DFT results

B2GP-PLYP-D3(BJ)//ωB97X-D3(BJ) gives the gas-phase dissociative electron attachment e⁻ + TaMeCl3 → TaCl3 + CH3⁻ (remark: not checked against measurements; a ground state's spin is unsure) a 0 K thermochemical threshold energy of 2.89 eV.
PBE0-D3(BJ)//ωB97X-D3(BJ) gives the gas-phase ion-pair formation e⁻ + SnMe3I → SnMe3⁺ + I⁻ + e⁻ (remark: not checked against measurements) a 0 K thermochemical threshold energy of 6.40 eV.
ωB97M-V//ωB97X-D3(BJ) gives Cl⁺ fragment ion production via e⁻ + WCl2 → WCl + Cl⁺ + 2e⁻ in the gas phase (remark: not checked against measurements; a ground state's spin is unsure) a 0 K thermochemical threshold energy of 17.54 eV.
ωB97M-V//ωB97X-D3(BJ) gives the gas-phase ion-pair formation e⁻ + ZnCl(OtBu) → Zn(OtBu)⁺ + Cl⁻ + e⁻ (remark: not checked against measurements) a 0 K thermochemical threshold energy of 8.95 eV.
B2GP-PLYP-D3(BJ)//ωB97X-D3(BJ) gives the gas-phase ion-pair formation e⁻ + ZnMe(NSi2H6) → Zn(NSi2H6)⁻ + CH3⁺ + e⁻ (remark: not checked against measurements) a 0 K thermochemical threshold energy of 10.92 eV.
CCSD(T)//ωB97X-D3(BJ) gives the reaction BBr2(SH)(g) + e⁻ → BBr(SH)(g) + Br⁻(g) (remark: not checked against measurements) a 0 K thermochemical threshold energy of 0.92 eV.
ωB97M-V//ωB97X-D3(BJ) predicts that the gas-phase dissociative electron attachment e⁻ + SiMe2(NCO) → SiMe2⁻ + NCO (remark: not checked against measurements) has a 0 K thermochemical threshold energy of 3.62 eV.
ωB97M-V//ωB97X-D3(BJ) gives gas-phase dissociative attachment (e + Si(GeH3)Cl3 → GeH3 + SiCl3⁻) (remark: not checked against measurements) a 0 K thermochemical threshold energy of 0.14 eV.
B2GP-PLYP-D3(BJ)//ωB97X-D3(BJ) gives the gas-phase dissociative ionization e⁻ + [CuCl]2 → CuCl⁺ + CuCl + 2 e⁻ (remark: not checked against measurements) a 0 K thermochemical threshold energy of 12.36 eV.
ωB97M-V//ωB97X-D3(BJ) gives the gas-phase ion-pair formation e⁻ + SiPh → Si⁺ + Ph⁻ + e⁻ (remark: not checked against measurements) a 0 K thermochemical threshold energy of 10.36 eV.
r2SCAN-D4//ωB97X-D3(BJ) predicts that the gas-phase ion-pair formation e⁻ + SeH(NEtMe) → Se(NEtMe)⁺ + H⁻ + e⁻ (remark: not checked against measurements) has a 0 K thermochemical threshold energy of 9.54 eV.
ωB97M-V//ωB97X-D3(BJ) predicts that the gas-phase dissociative electron attachment e⁻ + SiH(OMe) → Si(OMe)⁻ + H (remark: not checked against measurements) has a 0 K thermochemical threshold energy of 2.86 eV.
r2SCAN-D4//ωB97X-D3(BJ) gives the gas-phase dissociative ionization e⁻ + RhCp(CO)(SMe2) → Rh(CO)(SMe2) + Cp⁺ + 2 e⁻ (remark: not checked against measurements) a 0 K thermochemical threshold energy of 11.64 eV.
ωB97M-V//ωB97X-D3(BJ) predicts that the gas-phase ion-pair formation e⁻ + Ru(C6H6)2 → Ru(C6H6)⁻ + C6H6⁺ + e⁻ (remark: not checked against measurements) has a 0 K thermochemical threshold energy of 10.68 eV.
B2GP-PLYP-D3(BJ)//ωB97X-D3(BJ) predicts that the gas-phase dissociative ionization e⁻ + GeMe(OMe) → Ge(OMe) + CH3⁺ + 2 e⁻ (remark: not checked against measurements) has a 0 K thermochemical threshold energy of 12.52 eV.
CCSD(T)//ωB97X-D3(BJ) predicts that the gas-phase ion-pair formation e⁻ + InBrI → InBr⁺ + I⁻ + e⁻ (remark: not checked against measurements) has a 0 K thermochemical threshold energy of 7.11 eV.
B2GP-PLYP-D3(BJ)//ωB97X-D3(BJ) predicts that RuI(CO)3⁺ formation from gas-phase RuI2(CO)3 (e⁻ + RuI2(CO)3 → RuI(CO)3⁺ + I + 2e⁻) (remark: not checked against measurements) has a 0 K thermochemical threshold energy of 9.96 eV.
r2SCAN-D4//ωB97X-D3(BJ) predicts that the reaction FeCl(CO)3(g) + e⁻ → Fe(CO)3(g) + Cl⁻(g) (remark: not checked against measurements; a ground state's spin is unsure) has a 0 K thermochemical threshold energy of -0.12 eV.
CCSD(T)//ωB97X-D3(BJ) gives dissociative electron capture by InH(OH) in the gas phase giving InH + OH⁻ (remark: not checked against measurements) a 0 K thermochemical threshold energy of 0.62 eV.
r2SCAN-D4//ωB97X-D3(BJ) gives the gas-phase dissociative electron attachment e⁻ + MoMeF4 → MoF4⁻ + CH3 (remark: not checked against measurements) a 0 K thermochemical threshold energy of -0.29 eV.
ωB97M-V//ωB97X-D3(BJ) gives the gas-phase dissociative electron attachment e⁻ + AlH2(OiPr) → AlH(OiPr) + H⁻ (remark: not checked against measurements) a 0 K thermochemical threshold energy of 2.89 eV.
B2GP-PLYP-D3(BJ)//ωB97X-D3(BJ) predicts that the gas-phase ion-pair formation e⁻ + GaBr3(NHMe2) → GaBr3⁻ + HNMe2⁺ + e⁻ (remark: not checked against measurements) has a 0 K thermochemical threshold energy of 7.81 eV.
r2SCAN-D4//ωB97X-D3(BJ) predicts that the gas-phase dissociative electron attachment e⁻ + ZrCp(OH)3 → Zr(OH)3 + Cp⁻ (remark: not checked against measurements) has a 0 K thermochemical threshold energy of 2.09 eV.
PBE0-D3(BJ)//ωB97X-D3(BJ) gives the gas-phase ion-pair formation e⁻ + B(tBu)Cl2 → BCl2⁻ + tBu⁺ + e⁻ (remark: not checked against measurements) a 0 K thermochemical threshold energy of 9.48 eV.
B2GP-PLYP-D3(BJ)//ωB97X-D3(BJ) gives the gas-phase dissociative electron attachment e⁻ + YCl2(NHMe) → YCl(NHMe)⁻ + Cl (remark: not checked against measurements) a 0 K thermochemical threshold energy of 4.28 eV.
PBE0-D3(BJ)//ωB97X-D3(BJ) predicts that the gas-phase dissociative ionization e⁻ + Si(GeH3)(OMe)3 → Si(OMe)3 + GeH3⁺ + 2 e⁻ (remark: not checked against measurements) has a 0 K thermochemical threshold energy of 11.23 eV.
B2GP-PLYP-D3(BJ)//ωB97X-D3(BJ) gives Cl⁺ fragment ion production via e⁻ + CrCl4 → CrCl3 + Cl⁺ + 2e⁻ in the gas phase (remark: not checked against measurements) a 0 K thermochemical threshold energy of 15.67 eV.
ωB97M-V//ωB97X-D3(BJ) predicts that dissociative electron capture by ReO(OH) in the gas phase giving ReO + OH⁻ (remark: not checked against measurements; a ground state's spin is unsure; lacks the spin-orbit correction) has a 0 K thermochemical threshold energy of 3.35 eV.
r2SCAN-D4//ωB97X-D3(BJ) predicts that the gas-phase ion-pair formation e⁻ + CuMe2 → CuMe⁺ + CH3⁻ + e⁻ (remark: not checked against measurements) has a 0 K thermochemical threshold energy of 10.17 eV.
ωB97M-V//ωB97X-D3(BJ) gives the gas-phase dissociative ionization e⁻ + TaF4(NHMe) → TaF4 + NHMe⁺ (rearranged) + 2 e⁻ (remark: not checked against measurements) a 0 K thermochemical threshold energy of 9.93 eV.
PBE0-D3(BJ)//ωB97X-D3(BJ) predicts that the electron-induced dipolar dissociation of gaseous CoHF2 into F⁻ and CoHF⁺ (remark: not checked against measurements) has a 0 K thermochemical threshold energy of 10.80 eV.
PBE0-D3(BJ)//ωB97X-D3(BJ) predicts that the gas-phase dissociative ionization e⁻ + PH2(OtBu) → PH2⁺ + OtBu + 2 e⁻ (remark: not checked against measurements) has a 0 K thermochemical threshold energy of 13.18 eV.